formula  space group  method  calculated electronic band gap [eV]
rhombohedral YCe3La4N8  R-3m, rhombohedral  HSE06  0.0